{"compound": "the reactant complex of the gas-phase protolysis MoCl4 + CH3CH(CH3)OH → Mo(CH3CH(CH3)O)Cl3 + HCl", "system": "triplet", "method": "r2SCAN-D4//ωB97X-D3(BJ)", "remark": "not checked against measurements", "298 K enthalpy referenced to the isolated reactants [kJ mol⁻¹]": -77.2}
{"compound": "elementary step SiBr₂Cl* + * → SiBr₂* + Cl* on Mo₃Si(110) with Si termination", "method": "r2SCAN+rVV10//rev-vdW-DF2", "remark": "not checked against measurements", "energy of reaction with all species adsorbed separately [eV]": 0.15}
{"compound": "anatase TiO₂(101) following replacement of oxygen by chlorine on the bare surface, 1.7 O/nm² removed and 2 Cl added per O", "system": "reaction O(surface) + Cl2(g) → 2 Cl(surface) + 1/2 O2(g), surface unit cell of 1.16 nm²", "method": "r2SCAN+rVV10", "remark": "not checked against measurements", "cumulative average reaction energy up to this coverage, starting from zero [eV]": -0.47}
{"compound": "hexagonal YMgAg", "space_group": "P6̄2m", "system": "r2SCAN-optimized geometry", "method": "LAK + Boltzmann transport with a constant mean free path", "remark": "the same calculation in r2SCAN missed its lab check; so anisotropic that a polycrystal's value can lie far from the mean", "apparent carrier concentration from the magnitude of the mean Hall coefficient at 295 K [×10²² cm⁻³]": 2.70, "Hall mobility at 295 K normalized to a 1 nm mean free path [cm²/(V s)]": 1.61}